First-principles data

According to DFT-PBEsol, magnesium boron nitride (space group No. 123) has a median energy of optical transitions of 6.261 eV.

According to N12, AgCu3Se2 (space group No. 12) (remark: doubtful: it includes the strain energy of another functional's geometry) has a formation energy of -0.09 eV/atom.

According to hybrid DFT (HSE06), PoSe2 (space group No. 166) has a computed band gap Eg of 0.65 eV.

At the DFT-PBEsol level, CuO6Y3 (space group No. 2) shows a GH of 65.82 GPa, a Young's modulus (Voigt–Reuss–Hill average) of 172.2 GPa, a Poisson's ratio (Hill) of 0.308, a vL (polycrystal) of 6.508 km s⁻¹ and a polycrystalline transverse sound velocity of 3.429 km s⁻¹.

In experiments on NiPtF6 (R-3), the saturation moment per atom is 0.136 μB (LiSbF6 type, 4.2 K, magnetization vs 1/H). According to hybrid DFT (HSE06), NiPtF6 (space group R-3) has a total magnetic moment per atom of 0.25 Bohr magnetons per atom.

According to PET-OMat-S (machine-learned potential), KNa2P (space group No. 59) has a lowest Γ-point phonon frequency excluding acoustic modes (imaginary reported as negative) of 48.01 cm⁻¹.

At the rMS-RPBEl level, FeCoNi4Zn2C2 (space group I4/mmm) shows a formation energy of 0.02 eV/atom.

At the PET-OMat-S (machine-learned potential) level, AsBi4Sc5 (space group No. 71) shows a lowest Γ-point phonon frequency excluding acoustic modes (imaginary reported as negative) of 39.57 cm⁻¹.

At the DFT (r2SCAN) level, Fe3GaC2 (space group P63/mmc) (remark: doubtful: two programs disagree under PBEsol) shows a formation energy of 0.27 eV/atom.

At the DFT-PBEsol level, Nb8V (space group No. 139) shows an atomic volume of 17.0 A^3/atom.

According to hybrid DFT (HSE06), Au2Li2SSe (space group No. 12) has a computed minimum direct band gap of 2.444 eV.

According to rev-vdW-DF2, CeInZn (space group No. 194) (ε_biax = +2.25% in the (11-20) plane) has a total magnetic moment per atom of 0.30 Bohr magnetons per atom.